We ran DFT-LDA on S₄Se₂Sn₂Ti in Cm, no. 8 and found that its calculated E_gap is 0.00 eV.
We ran rev-vdW-DF2 on the (110) surface of YAl2N3 in Cmc21 (10.0 Å film) and found that its calculated direct gap Eg,dir is 1.810 eV.
We ran DFT (PBE) on the (010) surface of GaAlSb2 in Cm (5.6 Å film) and found that its γ_surf is 0.16 J m-2.
When ordered Ba₀.₅Sr₀.₅HfO₃ in Cmmm, no. 65 is calculated with DFT (PBE), the polycrystalline shear modulus in the Voigt-Reuss-Hill approximation is 97.43 GPa, the Young's modulus (Voigt–Reuss–Hill average) is 241.4 GPa, the frequency of the highest optical mode at Γ in the computed cell is 774.6 1/cm, the Hill-averaged Poisson ratio is 0.239, the polycrystalline longitudinal sound velocity is 6.029 km/s and the polycrystalline shear wave velocity is 3.531 km/s.
When CoGeNiSi in Pmn2₁, no. 31 is calculated with MACE-MPA-0 (machine-learned potential), the E_form is -0.40 eV per atom.
When a neutral lithium vacancy in a sheet of HLiO (24-atom host supercell) is calculated with DFT (PBE), the electron affinity is 4.88 eV.
We ran DFT (PBE) on the (001) surface plane of Mo₂Si₆W in C222, no. 21 (6.6 Å thick film) (remark: doubtful: it includes the strain energy of another functional's geometry) and found that its γ_surf is 1.97 J m-2.
We ran PBE+D3(BJ) on CdCl₆Hf in R3, no. 146 and found that its incompressibility is 13 GPa.
When an arsenic-for-tellurium substitution (site 5 of 5) in Bi₂Sb₄Te₉ in P3̄m1, no. 164 (x_As = 11.1%) is calculated with r2SCAN+D3(BJ), the unit-cell parameter a is 4.253 angstrom, the cell length c is 30.55 angstrom, the mean distance between the dopant and its 6 nearest neighbours is 2.930 angstrom and the relative change in volume per atom is -4.611 %.
We ran DFT (PBEsol) on the (112̄0) surface plane of hcp Y in P6₃/mmc, no. 194 (9.0 Å thick film) and found that its workfunction is 3.04 eV. Measurements on Y (hcp, P63/mmc) find a work function of 3.1 eV (polycrystal).
We ran DFT-LDA on the (101̄0) surface plane of CdHg₃S₃Se₃Zn₂ in P31m, no. 157 (6.2 Å thick film) and found that its electron affinity is 4.03 eV.
We ran MACE-MPA-0 (machine-learned potential) on In2ScGaO6 in R3 and found that its volume per atom is 12.0 Å^3/atom.
When the (10-10) surface of NiPd in P-3m1 (7.0 Å film) is calculated with DFT (PBE), the workfunction is 5.04 eV.
We ran DFT (PBEsol) on an arsenic-for-selenium substitution in a sheet of SSeSn (x_As = 14.3%) (remark: doubtful) and found that its workfunction is 5.84 eV.
We ran DFT (PBE) on the (112̄0) surface plane of Cd₂HgS₂Se in P3m1, no. 156 (8.6 Å thick film) and found that its valence band maximum below the vacuum level is 5.78 eV.
We ran PBE0@PBE on a freestanding sheet of ordered As₂S₁.₅Se₁.₅ in Cm, no. 8 (1 ML) (remark: doubtful) and found that its valence band maximum below the vacuum level is 5.97 eV.